Simulation summary

[hybrid DFT (HSE06)] C_O-H complex near the a-Al2O3/a-InGaZn4O7 interface, 1.9 Å deep in a-InGaZn4O7, measured from interface 1 (remark: one site in one model; a metastable level; the glass itself may hold the carrier; the passivant doesn't stay bonded at the defect; its depth differs with its charge; this method missed its lab check): ε(+2/+1) − E_VBM, a-InGaZn4O7 = 1.69 eV